With r²SCAN, we obtain for monoclinic TaW₂Mo₈ (space group C2/m, monoclinic) a lattice parameter a of 13.05 Å, a unit-cell parameter b of 4.477 Å, a lattice parameter c of 6.897 Å, a density ρ of 12.52 g/cc, a nearest-neighbor distance averaged over all atoms of 2.721 Å and a conventional-cell β of 120.0 °.
Calculations on Li substituting for Zn (site 2 of 2) in HgZnTe2 (space group P2) (1 in 6) with r²SCAN yield a lattice parameter a of 6.328 Å, a unit-cell parameter b of 6.330 Å, a lattice parameter c of 10.01 Å, an average bond length at the dopant site (4 nearest neighbors) of 2.695 Å and a change in average atomic volume of -0.048 %.